DFT results

low-density a-InGaZnO4 (ρ = 5.53 g/cm³), Ga atom (neighbours O at 1.83, 1.84 and 1.86 Å; nearest metal In at 2.94 Å; 1.67 Å from the defect) with the most spin in its sphere at an O vacancy (charge +1; the missing O was bonded to 2 In, 1 Ga and 1 Zn; nearest metals Ga at 1.7 Å, Zn at 2.0 Å, In at 2.5 Å, In at 2.9 Å and Ga at 3.2 Å)
functional: LAK on r²SCAN geometries
remark: not checked against measurements; a learned potential made the glass; the isotropic part lacks core polarization; this form is never the stable one in HSE06
isotropic ⁶⁹Ga hyperfine coupling: 1378 MHz
principal ⁶⁹Ga hyperfine value (smallest in size): 1316 MHz
principal ⁶⁹Ga hyperfine value (middle in size): 1319 MHz
principal ⁶⁹Ga hyperfine value (largest in size): 1501 MHz

tantalum(IV) carbide in #225, V_C–O complex
functional: r²SCAN+rVV10 on rescaled r²SCAN geometries
remark: not checked against measurements
log10 of the vacancies per host atom needed to trap half of the O (100 °C): -69.1
log10 of the vacancies per host atom needed to trap half of the O (400 °C): -38.4
log10 of the vacancies per host atom needed to trap half of the O (800 °C): -24.3